DFT results

Crystal  Symmetry  Case  Functional  Theoretical energy band gap [eV]  measured
CuCsO  Cmcm  -  HSE06  2.24  -
B-tantala  -  -  DD-r2SCANH with spin-orbit coupling  5.29  Ta2O5 (phase not stated): band gap = 3.9 eV
Ga3LiO2F6  P-3m1  -  r2SCAN  5.11  -
zinc nitrate  R-3  -  r2SCAN+rVV10  3.75  -
CrBeP4  P2/m  -  r2SCAN  0.00  -
Cs3GeI3Br2  Pmm2  -  r2SCAN+rVV10  1.41  -
H8Si7O3F6  P1  start: r²SCAN  GW (G₀W₀@r2SCAN)  5.38  -
In5Cu2Li3O10  R3m  -  HSE06  0.63  -
LuSrTe2  R-3m  -  r2SCAN  0.00  -
trifluoramine oxide  Cc  -  HSE06  7.63  -
Rb2CaH4  I4/mmm  -  HSE06  4.43  -
AuCuH2Se2  P2/c  -  HSE06  2.35  -
tetragonal germanium disulfide  I-42d  -  HSE06  3.57  GeS2 (amorphous, glass): optical gap = 3.2 eV (approximate)
AuLiTe  Cmcm  -  DD-r2SCANH with spin-orbit coupling  2.04  -
GaPd2Sr  R-3m  -  r2SCAN  0.00  -
InPbPSe  P3m1  -  rev-vdW-DF2  0.23  -